## tetragonal LaYPt in P4/nmm
DFT (r2SCAN) results
electric field gradient V<sub>zz</sub> at Pt: 22.3 ×10²¹ V/m²
asymmetry parameter of the electric field gradient at Pt: 0.00

## LuNbO4 in C2/m, at 600 K
DFT (r2SCAN) results
median mean free path Λ of thermal energy carriers: 4.0 nm
median group velocity v<sub>g</sub> of the heat carriers: 2.8 km/s
median heat-carrier lifetime: 1.3 ps

## rhombohedral perovskite LaAlO<sub>3</sub>, complex formed by a fluorine atom occupying an oxygen lattice site and the aluminum vacancy
hybrid DFT (HSE06) results
remark: the host may rearrange around F_O–v_Al(+1); the host may rearrange around F_O–v_Al(0); a level of F_O–v_Al may be missing
metastable transition level ε(0/+) measured from the VBM: 1.09 eV
metastable transition level ε(0/+) measured down from the CBM: 4.37 eV

## orthorhombic NiPt<sub>3</sub> in Imm2
r²SCAN with spin–orbit coupling results
magnetocrystalline anisotropy energy per unit volume: 1.96 MJ/m³
magneto-crystalline anisotropy energy E<sub>MCA</sub>: 0.71 meV per magnetic atom
magnetocrystalline anisotropy field μ₀H_A: 13 T
κ (magnetic hardness): 4.06
theoretical limit of the magnetic energy product (BH)_max: 30 kJ/m³

## tetragonal NiRhPt<sub>2</sub> in I4/mmm
r²SCAN with spin–orbit coupling results
orbital contribution to the Ni magnetic moment with spins oriented along the c axis: 0.045 μ_B
orbital contribution to the Rh magnetic moment with spins oriented along the c axis: 0.045 μ_B
orbital contribution to the Pt magnetic moment with spins oriented along the c axis: 0.072 μ_B
local orbital moment on Ni for spin quantisation along the a axis: 0.016 μ_B
local orbital moment on Rh for spin quantisation along the a axis: 0.044 μ_B
local orbital moment on Pt for spin quantisation along the a axis: 0.083 μ_B

## trigonal YPdPt<sub>2</sub>Si<sub>2</sub> in P-3m1
DFT (r2SCAN) results
electric field gradient V<sub>zz</sub> at Pt: 8.80 ×10²¹ V/m²
asymmetry parameter of the electric field gradient at Pt: 0.00

## monoclinic CrCoP<sub>2</sub> in P2<sub>1</sub>/m
r²SCAN with spin–orbit coupling results
magnetocrystalline anisotropy energy per unit volume: 0.064 MJ/m³
magneto-crystalline anisotropy energy E<sub>MCA</sub>: 0.021 meV per magnetic atom

## Ag4TeO5 in I4/m
GW (G0W0 from HSE06) results
calculated energy band gap: 1.30 eV

## α-Li<sub>2</sub>O, nitrogen atom occupying an oxygen lattice site
r²SCAN with HSE06 band edges results
number of unpaired electrons (q = +3): 2
number of unpaired electrons (q = +2): 1

## cubic BaCa<sub>3</sub>Au in Pm-3m
DFT (r2SCAN) results
asymmetry parameter of the electric field gradient at Ca: 0.00

## monoclinic La<sub>6</sub>CP<sub>2</sub> in P2<sub>1</sub>/c
r²SCAN+rVV10 results
Drude plasma energy ħΩ_p: 1.12 eV
v<sub>F</sub>,rms: 1.61 ×10⁵ m/s
ρ<sub>0λ</sub> product: 67.1 ×10⁻¹⁶ Ω m²
minimum unscreened plasma frequency: 0.97 eV
largest principal value of ω<sub>p</sub>: 1.24 eV
ρ × λ (best axis): 53.8 ×10⁻¹⁶ Ω m²

## orthorhombic YWC<sub>2</sub> in Pnma
r²SCAN with spin–orbit coupling results
remark: The undoped crystal's own electrons and holes change the coefficient by 10 μV/K or more up to 10²¹ per cm³ at 300 K, up to 10²¹ at 600 K and up to 10²¹ at 900 K, and the second set's often at heavier doping and lower temperature too. Those values, of which some even have their sign reversed, hang on the overlap, and on giving electrons and holes the same relaxation time. r2SCAN can close a real gap. HSE06 gives these bands no gap
undoped c-axis Seebeck coefficient at 900 K: -32 uV/K